clean (110) facet of W, tetrakis(dimethylamido)hafnium adsorbed on a full inhibitor layer of bis(dimethylamino)dimethylsilane (bound by SiMe2(NMe2)2 → SiC4H12N* + C2H6N*; 1.3 per nm²), surface cell area 1.48 nm² by rev-vdW-DF2//r2SCAN+rVV10 (remark: not checked against measurements) => adsorption energy of the intact molecule, negative when bound -0.64 eV